compound & symmetry & functional & result \\
\hline
Ba2Zn7F18 & P-1 & r2SCAN & principal component of the electric field gradient at the barium site 2.35 ×10²¹ V/m²; EFG asymmetry parameter η at the Ba site 0.90; absolute value of eQV_zz/h at the barium nucleus 13.4 MHz; highest zero-field quadrupole resonance frequency of the Ba nuclei 7.55 MHz \\
MnH10As4O16 & P-1 & r²SCAN+U+rVV10 & principal component of the electric field gradient at the manganese site -2.26 ×10²¹ V/m²; EFG asymmetry parameter η at the Mn site 0.25; absolute value of eQV_zz/h at the manganese nucleus 18.0 MHz; highest zero-field quadrupole resonance frequency of the Mn nuclei 5.35 MHz \\
BaAuSi & P213 & r2SCAN & principal component of the electric field gradient at the barium site -3.46 ×10²¹ V/m²; EFG asymmetry parameter η at the Ba site 0.00; absolute value of eQV_zz/h at the barium nucleus 19.8 MHz; highest zero-field quadrupole resonance frequency of the Ba nuclei 9.89 MHz; principal component of the electric field gradient at the silicon site -0.18 ×10²¹ V/m²; EFG asymmetry parameter η at the Si site 0.00 \\
Sc$_{5}$Ta & Amm2, No. 38 & r2SCAN & principal component of the electric field gradient at the tantalum site -16.1 ×10²¹ V/m²; EFG asymmetry parameter η at the Ta site 0.23; absolute value of eQV_zz/h at the tantalum nucleus 1236 MHz; highest zero-field quadrupole resonance frequency of the Ta nuclei 264 MHz \\
LiMgIn$_{2}$Br$_{5}$ & Cmc2$_{1}$, No. 36 & r²SCAN+rVV10 & principal component of the electric field gradient at the lithium site 0.081 ×10²¹ V/m²; EFG asymmetry parameter η at the Li site 0.60; absolute value of eQV_zz/h at the lithium nucleus 0.079 MHz; highest zero-field quadrupole resonance frequency of the Li nuclei 0.042 MHz; principal component of the electric field gradient at the magnesium site 0.30 ×10²¹ V/m²; EFG asymmetry parameter η at the Mg site 0.04 \\
YCrB$_{4}$ & Pbam, No. 55 & r2SCAN & principal component of the electric field gradient at the yttrium site -2.71 ×10²¹ V/m²; EFG asymmetry parameter η at the Y site 0.79; principal component of the electric field gradient at the chromium site 2.39 ×10²¹ V/m²; EFG asymmetry parameter η at the Cr site 0.57; absolute value of eQV_zz/h at the chromium nucleus 8.66 MHz; highest zero-field quadrupole resonance frequency of the Cr nuclei 4.55 MHz \\
TaMn$_{8}$Ru$_{3}$ & P3m1, No. 156 & r2SCAN & principal component of the electric field gradient at the tantalum site -8.61 ×10²¹ V/m²; EFG asymmetry parameter η at the Ta site 0.28; absolute value of eQV_zz/h at the tantalum nucleus 660 MHz; highest zero-field quadrupole resonance frequency of the Ta nuclei 140 MHz \\
KCaPu$_{2}$Br$_{8}$ & P2/m, No. 10 & r²SCAN+U & principal component of the electric field gradient at the potassium site -0.60 ×10²¹ V/m²; EFG asymmetry parameter η at the K site 0.34; absolute value of eQV_zz/h at the potassium nucleus 0.880 MHz; highest zero-field quadrupole resonance frequency of the K nuclei 0.449 MHz; principal component of the electric field gradient at the calcium site 1.90 ×10²¹ V/m²; EFG asymmetry parameter η at the Ca site 0.17 \\
trigonal Cu2 La1 Sc1 Si2 & P$\bar{3}$m1, #164 & r2SCAN & principal component of the electric field gradient at the lanthanum site -5.42 ×10²¹ V/m²; EFG asymmetry parameter η at the La site 0.00; absolute value of eQV_zz/h at the lanthanum nucleus 27.0 MHz; highest zero-field quadrupole resonance frequency of the La nuclei 5.78 MHz; principal component of the electric field gradient at the scandium site -0.09 ×10²¹ V/m²; EFG asymmetry parameter η at the Sc site 0.00 \\
Ag$_{2}$Sc$_{2}$ZrS$_{6}$ & P-31m, No. 162 & r2SCAN & principal component of the electric field gradient at the zirconium site -0.46 ×10²¹ V/m²; EFG asymmetry parameter η at the Zr site 0.00; absolute value of eQV_zz/h at the zirconium nucleus 1.97 MHz; highest zero-field quadrupole resonance frequency of the Zr nuclei 0.592 MHz; principal component of the electric field gradient at the sulfur site -3.25 ×10²¹ V/m²; EFG asymmetry parameter η at the S site 0.31 \\
Sr6Nb7O21 & R-3 & r2SCAN & principal component of the electric field gradient at the strontium site -0.84 ×10²¹ V/m²; EFG asymmetry parameter η at the Sr site 0.68; absolute value of eQV_zz/h at the strontium nucleus 6.23 MHz; highest zero-field quadrupole resonance frequency of the Sr nuclei 0.999 MHz \\
O & Fmmm, No. 69 & r²SCAN+rVV10 & principal component of the electric field gradient at the oxygen site 14.0 ×10²¹ V/m²; EFG asymmetry parameter η at the O site 0.02; absolute value of eQV_zz/h at the oxygen nucleus 8.69 MHz; highest zero-field quadrupole resonance frequency of the O nuclei 2.61 MHz \\